{"compound": "monoclinic Mo2SSe2Te", "space_group": "Cm, monoclinic", "method": "PBE+D3(BJ)", "min. Mo–1NN distance [Å]": 2.417, "longest Mo–neighbour distance in the first coordination sphere [Å]": 2.703}
{"compound": "monoclinic Ti4CrMoN6", "space_group": "C2/m, monoclinic", "method": "GGA-PBEsol", "min. Mo–1NN distance [Å]": 2.142, "longest Mo–neighbour distance in the first coordination sphere [Å]": 2.173}
{"compound": "monoclinic Ti2MoIrSi4", "space_group": "Pm, monoclinic", "method": "GGA-PBE", "min. Mo–1NN distance [Å]": 2.498, "longest Mo–neighbour distance in the first coordination sphere [Å]": 2.616}
{"compound": "orthorhombic WMoO6", "space_group": "Imma, orthorhombic", "system": "external pressure of 4.5 GPa", "method": "r²SCAN", "remark": "doubtful: two programs disagree under PBEsol", "min. Mo–1NN distance [Å]": 1.722}
{"compound": "TiMo3C4", "space_group": "C2/m", "method": "GGA-PBEsol", "min. Mo–1NN distance [Å]": 2.124, "longest Mo–neighbour distance in the first coordination sphere [Å]": 2.190}